DFT results

Calculations on the complex formed by lutetium at the hafnium position and fluorine at the oxygen position (Lu_Hf–F_O) in baddeleyite-type HfO2 (charge -1, spin 1/2, on the O site with 3 Hf at a mean 2.08 Å, about C1 symmetry, nucleus: Hf with 7 O at 2.04 to 2.24 Å, 3.53 Å from the atom with the most spin) with DD-PBE0 on HSE06 geometries (remark: hardly checked against measurements for such a metal; the orbital term is left out, and may be large; the isotropic part lacks core polarization) yield an isotropic hyperfine coupling constant of ¹⁷⁷Hf of 12.3 MHz and a ¹⁷⁷Hf dipolar HFC A_dip (A∥ = A_iso + 2A_dip) of -0.35 MHz.